Simulation summary

Formula; Symmetry; Functional; Direction-averaged hole mass mh (harmonic mean) [mₑ]
MgCd6Te7; R3m; PBEsol; 0.186